Within r²SCAN, LiBa3Ru2O9 (P63/mmc) (remark: not the ground state; doubtful: it includes the strain energy of another functional's geometry) is found to have an E_f of -2.15 eV per atom.
Cu2SbBr (P3m1) was studied in optB88-vdW (remark: doubtful: it includes the strain energy of another functional's geometry), where its E_f equals -0.04 eV per atom.
Within PBE, HfZrTi2O8 (P422) is found to have an E_f of -3.24 eV per atom.
B2NP (R3m) was studied in TPSS (remark: doubtful: it includes the strain energy of another functional's geometry), where its E_f equals -0.25 eV per atom.